Computed values

compound; symmetry; system; theory; remark; E_f [eV]
cadmium hafnium tin oxide Cd2HfSnO6; R3; neutral oxygen vacancy (V_O) (site 2 of 2), 30-site supercell, all Δμ = 0 relative to the elemental phases; r2SCAN+D3(BJ); doubtful: a label or description may not fit the structure that was computed; 4.4
KLaGeS4; P21; neutral sulfur interstitial (S_i), 28-site supercell, all Δμ = 0 relative to the elemental phases; HSE06 hybrid DFT; doubtful: it includes the strain energy of another functional's geometry; 0.7
Na4CoO4; P-1; neutral Na vacancy (site 1 of 4), 36-atom cell, from the pure elements; r2SCAN meta-GGA; not the ground state; 3.4
Pt2AuCu5; I4/mmm; neutral Cu vacancy (next to 2 Au, 6 Cu and 4 Pt), 32-atom cell, from the pure elements; HSE06 hybrid DFT; doubtful: it includes the strain energy of another functional's geometry; 1.3
magnesium zinc oxide Mg5ZnO6; P4/mmm; neutral zinc-on-magnesium antisite (Zn_Mg) (site 1 of 3), 48-site supercell, all Δμ = 0 relative to the elemental phases; MS1; doubtful: it includes the strain energy of another functional's geometry; 3.1
Zn2SSe; Pm; neutral sulfur vacancy (V_S) (site 2 of 3), 24-site supercell, all Δμ = 0 relative to the elemental phases; MS0; doubtful: it includes the strain energy of another functional's geometry; 3.9
Si13C; Imm2; neutral C-on-Si antisite (site 3 of 7), 28-atom cell, C-rich; HSE06 hybrid DFT; doubtful: it includes the strain energy of another functional's geometry; 2.4
SrIr2In2; P4/nmm; neutral Ir vacancy (4-fold site), 30-atom cell, from the pure elements; r2SCAN meta-GGA; -; -0.1
In4NP2As; Pm; neutral arsenic-on-nitrogen antisite (As_N), 32-site supercell, all Δμ = 0 relative to the elemental phases; MACE-MPA-0 (machine-learned potential); -; -1.3
RhPd2Cu9; P4/mmm; neutral Rh vacancy, 48-atom cell, from the pure elements; DFT (PBEsol); -; 1.1
Ge7Si5C2; R3m; neutral carbon interstitial (C_i), 42-site supercell, all Δμ = 0 relative to the elemental phases; r2SCAN meta-GGA; -; 2.0
Sc5In3N8; Cmmm; neutral F interstitial, 32-atom cell, from the pure elements; DFT (PBEsol); -; 1.4